Computed values

Nd2CrO4 (I4/mmm) was studied in r²SCAN (remark: 4f moments left out), where its net magnetization equals 0.00 μB per atom. Within r²SCAN, KLi2AlH6 (I4/mmm) is found to have a computed energy gap of 2.18 eV.